First-principles data

LiLa<sub>2</sub>FeO<sub>6</sub> [R-3] by r²SCAN (remark: without scattering by spins) => κ<sub>L</sub> along a at 300 K (BTE, r2SCAN) 2.00 W/(m·K), κ<sub>ph</sub>(300 K) parallel to b from the Peierls–Boltzmann equation at the r²SCAN level 2.00 W/(m·K), lattice contribution to the c-axis thermal conductivity at 300 K from Boltzmann transport theory at the r2SCAN level 2.86 W/(m·K), isotropic average of the lattice thermal conductivity tensor at 300 K without isotopic disorder (phonon Boltzmann equation, r2SCAN meta-GGA) 2.31 W/(m·K), max. principal κ<sub>L</sub> (300 K, BTE, r2SCAN) 2.86 W/(m·K)